Calculated properties

- ScAl2BN4 [No. 156]: PBE (remark: doubtful: it includes the strain energy of another functional's geometry) heat of formation -1.22 eV/atom
- copper(II) chloride (CuCl2) [No. 123]: PBE+D3 (remark: doubtful: it includes the strain energy of another functional's geometry) heat of formation -0.30 eV/atom [expt.: CuCl2 (C2/m): formation enthalpy = -51.63 kcal/mol]
- SrAgSCl [No. 129]: SevenNet-0 (machine-learned potential) heat of formation -1.41 eV/atom
- LaGeNO2 [No. 51]: MACE-MPA-0 (machine-learned potential) heat of formation -1.88 eV/atom
- GdLa3Cu5As8 [No. 38]: PBE+U heat of formation -0.80 eV/atom
- CoFe [No. 156]: PBE heat of formation 0.06 eV/atom
- CaCeCoO4 [No. 39]: LDA heat of formation -2.84 eV/atom
- NaK3H4 [Pmmm]: PBE heat of formation -0.17 eV/atom
- AgGaSeS [No. 24]: LAK heat of formation -0.67 eV/atom
- MoWSe4, nanosheet: PW91 (remark: doubtful: it includes the strain energy of another functional's geometry) heat of formation -0.63 eV/atom
- Tl4C2Ge [No. 160]: rev-vdW-DF2 heat of formation 1.20 eV/atom
- Au3Ag2In2Sn3 [No. 6]: PBEsol heat of formation -0.06 eV/atom